{"compound": "fluorinated w-ZnO(0001) (5.6 bridging F nm⁻²) after O → 2 F substitution at 0.9 O sites nm⁻²", "system": "reaction O(surface) + 2 HF(g) → 2 F(surface) + H2O(g), A = 1.08 nm² per surface cell", "method": "rev-vdW-DF2//r2SCAN+rVV10", "remark": "not checked against measurements; a rebuilt layer, which a real surface needn't reach; the polar slab has an unscreened field", "mean reaction energy between zero coverage and this coverage [eV]": -1.59}
{"compound": "clean p(2×2)-reconstructed Si(100) surface with asymmetric (buckled) dimers after uptake of 5.1 HCl/nm²", "system": "reaction HCl(g) → HCl(surface, split or whole), A = 1.18 nm² per surface cell", "method": "rev-vdW-DF2//r2SCAN+rVV10", "remark": "r2SCAN+rVV10 missed its lab check on metals; a rebuilt layer, which a real surface needn't reach", "mean reaction energy between zero coverage and this coverage [eV]": -2.10, "average ΔE of reaction over the coverage range from 3.4 per nm² to the present coverage [eV]": -0.83}
{"compound": "initially bare Al(110), after adsorbing 17.8 F per nm²", "system": "reaction HF(g) → F(surface) + 1/2 H2(g), 0.90 nm² cell", "method": "rev-vdW-DF2//r2SCAN+rVV10", "remark": "r2SCAN+rVV10 missed its lab check; a rebuilt layer, which a real surface needn't reach", "mean reaction energy between zero coverage and this coverage [eV]": -1.90}
{"compound": "hydroxylated anatase TiO2(001) surface bearing 4.7 terminal OH/nm², after 3.1 OH/nm² were substituted by F", "system": "reaction OH(surface) + 1/2 F2(g) → F(surface) + 1/2 O2(g) + 1/2 H2(g), A = 1.28 nm² per surface cell", "method": "r2SCAN+rVV10", "remark": "not checked against measurements; a rebuilt layer, which a real surface needn't reach", "mean reaction energy between zero coverage and this coverage [eV]": -0.72}